DFT results

We ran transition-state theory on RPBE//r²SCAN+rVV10 on the reaction O-Hf(MeCp)2(OMe)* + H2O → O-Hf(MeCp)(OH)(OMe)* + MeCpH (co-reactant's ligand exchange; following O-H* + Hf(MeCp)2Me(OMe) → O-Hf(MeCp)2(OMe)* + CH4; the grafted Hf is bonded to one O of the surface) on α-cristobalite SiO2(101) with single silanols (one OH per surface Si) at 4.9 per nm² (1.63 nm² surface cell) (remark: r2SCAN+rVV10 missed its lab check on barriers; a higher saddle may lie on the way) and found that its log10 of the rate of crossing the barrier in s⁻¹ (from the gas at 1 Torr, per free site, 100 °C) is -6.4, its log10 of the rate of crossing the barrier in s⁻¹ (from the gas at 1 Torr, per free site, 200 °C) is -4.6, its log10 of the rate of crossing the barrier in s⁻¹ (from the gas at 1 Torr, per free site, 300 °C) is -3.4, its log10 of the rate of crossing the barrier in s⁻¹ (from the gas at 1 Torr, per free site, 400 °C) is -2.5, its log10 of the rate constant of crossing the barrier in s⁻¹ (from the adsorbed state, 100 °C) is 0.6 and its log10 of the rate constant of crossing the barrier in s⁻¹ (from the adsorbed state, 200 °C) is 3.2.
We ran transition-state theory on RPBE//r²SCAN+rVV10 on the reaction In(CH3)3(g) + NH2* → NH(In(CH3)2)* + CH4(g) (exchange with a surface group; the two bonds swap partners) at a surface Ga atom on otherwise clean GaN(10-10) (a neighbouring N bears H, 1.32 nm² cell) (remark: not checked against measurements; a lower path may exist; other bonds change too) and found that its log10 of the rate of crossing the barrier in s⁻¹ (from the gas at 1 Torr, per free site, 700 °C) is -8.0, its log10 of the rate of crossing the barrier in s⁻¹ (from the gas at 1 Torr, per free site, 900 °C) is -6.8 and its log10 of the rate of crossing the barrier in s⁻¹ (from the gas at 1 Torr, per free site, 1100 °C) is -5.9.
When the reaction Si2H6(g) → SiH3* + SiH3* (dissociative adsorption) at the two atoms of one dimer (bare Si and bare Si) on otherwise Br-terminated Si(001)-(2×1) (2.36 nm² surface cell) is calculated with transition-state theory on RPBE//r²SCAN+rVV10 (remark: r2SCAN+rVV10 missed its lab check on barriers), the log10 of the rate of crossing the barrier in s⁻¹ (from the gas at 1 Torr, per free site, 400 °C) is -8.0, the log10 of the rate of crossing the barrier in s⁻¹ (from the gas at 1 Torr, per free site, 600 °C) is -5.8, the log10 of the rate of crossing the barrier in s⁻¹ (from the gas at 1 Torr, per free site, 800 °C) is -4.5 and the log10 of the rate of crossing the barrier in s⁻¹ (from the gas at 1 Torr, per free site, 1000 °C) is -3.5.
When the etch step (*Ge)GeF3 + HCl(g) → *GeH + GeClF3(g) (HCl breaking the last Ge-Ge back bond; once the site has reacted with 2 HF) on Ge(100)(2×1) with two H atoms per dimer (one on each Ge) (1.28 nm² surface cell) is calculated with transition-state theory on RPBE//r²SCAN+rVV10 (remark: r2SCAN+rVV10 missed its lab check on barriers; other bonds change too), the log10 of the rate of crossing the barrier in s⁻¹ (from the gas at 1 Torr, per free site, 25 °C) is -29.5, the log10 of the rate of crossing the barrier in s⁻¹ (from the gas at 1 Torr, per free site, 250 °C) is -15.7 and the log10 of the rate of crossing the barrier in s⁻¹ (from the gas at 1 Torr, per free site, 600 °C) is -8.2.
When the reaction AsH3(g) → AsH2* + H* (dissociative adsorption) at the two atoms of one dimer (bare As and bare As) on clean GaAs(001)-β2(2×4) (topmost dimer, cell area 2.55 nm²) is calculated with transition-state theory on rev-vdW-DF2//r²SCAN+rVV10 (remark: r2SCAN+rVV10 missed its lab check on barriers; a higher saddle may lie on the way), the log10 of the rate of crossing the barrier in s⁻¹ (from the gas at 1 Torr, per free site, 400 °C) is -7.8, the log10 of the rate of crossing the barrier in s⁻¹ (from the gas at 1 Torr, per free site, 550 °C) is -5.6 and the log10 of the rate of crossing the barrier in s⁻¹ (from the gas at 1 Torr, per free site, 700 °C) is -4.1.
When the reaction SiCl3CH3(g) → SiCl2CH3* + Cl* (dissociative adsorption) at two neighbouring top atoms (bare C and bare C) on 4H-SiC(000-1) with all other sites capped by H (0.98 nm² surface cell) is calculated with transition-state theory on r²SCAN+rVV10 (remark: this method missed its lab check on barriers; a spin crossing wasn't calculated), the log10 of the rate of crossing the barrier in s⁻¹ (from the gas at 1 Torr, per free site, 1100 °C) is -1.6, the log10 of the rate of crossing the barrier in s⁻¹ (from the gas at 1 Torr, per free site, 1350 °C) is -1.0, the log10 of the rate of crossing the barrier in s⁻¹ (from the gas at 1 Torr, per free site, 1600 °C) is -0.6, the log10 of the rate constant of crossing the barrier in s⁻¹ (from the adsorbed state, 1100 °C) is 7.8 and the log10 of the rate constant of crossing the barrier in s⁻¹ (from the adsorbed state, 1350 °C) is 8.5.
We ran transition-state theory on RPBE//r²SCAN+rVV10 on the reaction N-Zr(C5H5)(NMe2)2* + NH3 → N-Zr(C5H5)(NH2)(NMe2)* + HNMe2 (co-reactant's ligand exchange; following N-H* + ZrCp(NMe2)3 → N-Zr(C5H5)(NMe2)2* + HNMe2; the grafted Zr is bonded to one NH of the surface) on β-Si3N4(0001) terminated with 6.0 NH2 and 6.0 NH groups per nm² (1.50 nm² surface cell) (remark: r2SCAN+rVV10 missed its lab check on barriers) and found that its log10 of the rate of crossing the barrier in s⁻¹ (from the gas at 1 Torr, per free site, 100 °C) is -10.7, its log10 of the rate of crossing the barrier in s⁻¹ (from the gas at 1 Torr, per free site, 200 °C) is -8.0, its log10 of the rate of crossing the barrier in s⁻¹ (from the gas at 1 Torr, per free site, 300 °C) is -6.2 and its log10 of the rate of crossing the barrier in s⁻¹ (from the gas at 1 Torr, per free site, 400 °C) is -5.0.
We ran transition-state theory on RPBE//r²SCAN+rVV10 on the reaction C2H2(g) → C2H2* (addition to dangling bonds; one C atom bonds to each site) at the two atoms of one dimer (bare Ge and bare Ge) on clean Si(001)-2×1 (2.36 nm² cell) (remark: r2SCAN+rVV10 missed its lab check on barriers) and found that its log10 of the rate of crossing the barrier in s⁻¹ (from the gas at 1 Torr, per free site, 400 °C) is 1.3, its log10 of the rate of crossing the barrier in s⁻¹ (from the gas at 1 Torr, per free site, 600 °C) is 1.7, its log10 of the rate of crossing the barrier in s⁻¹ (from the gas at 1 Torr, per free site, 800 °C) is 1.9 and its log10 of the rate of crossing the barrier in s⁻¹ (from the gas at 1 Torr, per free site, 1000 °C) is 2.1.